First-principles data

LaAu4Ga2Al [R-3m] by r2SCAN meta-GGA -> states at the Fermi level per eV per atom of its element (La 5d) 0.74, states at the Fermi level per eV per atom of its element (La 4f) 0.088, states at the Fermi level per eV per atom of its element (Au 5d) 0.083, states at the Fermi level per eV per atom of its element (Ga 4s) 0.055, states at the Fermi level per eV per atom of its element (Ga 4p) 0.38, states at the Fermi level per eV per atom of its element (Al 3p) 0.25
Au2GaSn [#59] by r2SCAN meta-GGA -> states at the Fermi level per eV per atom of its element (Au 5d) 0.077, states at the Fermi level per eV per atom of its element (Ga 4s) 0.11, states at the Fermi level per eV per atom of its element (Ga 4p) 0.30, states at the Fermi level per eV per atom of its element (Sn 5s) 0.083, states at the Fermi level per eV per atom of its element (Sn 5p) 0.40
La3Cu2Al7 [#166] by r2SCAN meta-GGA -> states at the Fermi level per eV per atom of its element (La 5d) 0.79, states at the Fermi level per eV per atom of its element (La 4f) 0.077, states at the Fermi level per eV per atom of its element (Cu 3d) 0.073, states at the Fermi level per eV per atom of its element (Al 3p) 0.30
Ag2InSiTe4 [#42] by r2SCAN+rVV10 -> states at the Fermi level per eV per atom of its element (Ag 4d) 0.023, states at the Fermi level per eV per atom of its element (In 5s) 0.33, states at the Fermi level per eV per atom of its element (In 5p) 0.17, states at the Fermi level per eV per atom of its element (Si 3p) 0.12, states at the Fermi level per eV per atom of its element (Te 5s) 0.019, states at the Fermi level per eV per atom of its element (Te 5p) 0.16
CeSc3Ru3 [#160] by r2SCAN meta-GGA -> states at the Fermi level per eV per atom of its element (Ce 5d) 0.30, states at the Fermi level per eV per atom of its element (Ce 4f) 0.37, states at the Fermi level per eV per atom of its element (Sc 3d) 0.41, states at the Fermi level per eV per atom of its element (Ru 4d) 0.19
Rb2Zn2F7 [#65] by r2SCAN meta-GGA -> states at the Fermi level per eV per atom of its element (Zn 3d) 0.18, states at the Fermi level per eV per atom of its element (F 2p) 0.12
BaRh6Ga12 [#166] by r2SCAN meta-GGA -> states at the Fermi level per eV per atom of its element (Ba 5d) 0.23, states at the Fermi level per eV per atom of its element (Rh 4d) 0.24, states at the Fermi level per eV per atom of its element (Ga 4s) 0.035, states at the Fermi level per eV per atom of its element (Ga 4p) 0.21
La5Ru2Te2 [#64] by r2SCAN+rVV10 -> states at the Fermi level per eV per atom of its element (La 5d) 0.87, states at the Fermi level per eV per atom of its element (La 4f) 0.096, states at the Fermi level per eV per atom of its element (Ru 4d) 0.40, states at the Fermi level per eV per atom of its element (Te 5s) 0.017, states at the Fermi level per eV per atom of its element (Te 5p) 0.12
Sc2Pd2Al [#71] by r2SCAN meta-GGA -> states at the Fermi level per eV per atom of its element (Sc 3d) 0.80, states at the Fermi level per eV per atom of its element (Pd 4d) 0.19, states at the Fermi level per eV per atom of its element (Al 3p) 0.69
Y3AlGe3 [Cmcm] by r2SCAN meta-GGA -> states at the Fermi level per eV per atom of its element (Y 4d) 0.73, states at the Fermi level per eV per atom of its element (Al 3p) 0.18, states at the Fermi level per eV per atom of its element (Ge 4s) 0.022, states at the Fermi level per eV per atom of its element (Ge 4p) 0.21
La4GeSbS2 [#10] by r2SCAN+rVV10 -> states at the Fermi level per eV per atom of its element (S 3p) 0.045
TiAsTe [#71] by r2SCAN meta-GGA -> states at the Fermi level per eV per atom of its element (Ti 3d) 0.19, states at the Fermi level per eV per atom of its element (As 4s) 0.002, states at the Fermi level per eV per atom of its element (As 4p) 0.056, states at the Fermi level per eV per atom of its element (Te 5s) 0.001, states at the Fermi level per eV per atom of its element (Te 5p) 0.089